Simulation summary

When monoclinic Ga1 La2 Pt6 in C2/m is calculated with r2SCAN, the volume per atom is 19.2 A^3/atom.

When the point defect V_{Sr} (q = 0) in tetragonal Ge4 In1 Pt3 Sr2 in P-4m2 (30-site supercell) is calculated with AM05, the near-Fermi-level density of states (DOS, window half-width ≈ 0.4 eV) is 0.447 states/eV per atom.

We ran PBEsol on tetragonal ordered SnSe0.5Te0.5 in I4_1/amd (remark: doubtful: two programs disagree under PBEsol) and found that its imaginary part of the refractive index at 589 nm is 5.542.

We ran r²SCAN+D3(BJ) on the point defect Bi_{V} (next to 6 Se) in trigonal Mo2 S3 Se5 V2 in P3m1 (site fraction 1/6) and found that its near-Fermi-level density of states (DOS, window half-width ≈ 0.4 eV) is 0.251 states/eV per atom, its DOS spin polarization near EF is 16.84 %, its net μ_spin per cell is 5.108 μB and its highest spin magnetic moment among all atomic sites is 1.175 μB.

When the (110) tetragonal Pd2 Sc3 surface in P4/mmm (thickness t = 6.9 Å) is calculated with PBEsol, the near-Fermi-level density of states (DOS, window half-width ≈ 0.2 eV) is 1.026 states/eV per atom.

We ran MACE-MPA-0 (machine-learned potential) on monoclinic C1 S2 Se1 Y4 in P2/m and found that its formation energy per atom is -1.62 eV/atom.

When the (110) tetragonal Al2 Si1 Te1 surface in I-42d (thickness t = 14.7 Å) is calculated with LDA (remark: doubtful: it includes the strain energy of another functional's geometry), the surface energy γ is 0.78 J/m2.

We ran HSE06 on the (001) monoclinic S3 Sn1 Sr2 surface in C2/c (thickness t = 11.9 Å) and found that its average nearest-neighbor distance is 2.728 Å, its vertical distance between the film's topmost and bottommost nuclei is 10.50 Å and its min. internuclear distance is 2.566 Å.

We ran HSE06 on orthorhombic As2 Au4 Cs1 Rb1 in F222 and found that its median optical transition energy is 2.954 eV.

When CsKSSe in P3m1 is calculated with HSE06, the electron band mass is 0.43 mₑ.

We ran r2SCAN on the (001) orthorhombic C2 U1 W1 surface in Pnma (thickness t = 5.5 Å) and found that its electron work function is 4.88 eV.

We ran HSE06 on the (11-20) surface of Ti4AuC2As in P-6m2 (4.6 Å film) and found that its electron work function is 3.90 eV.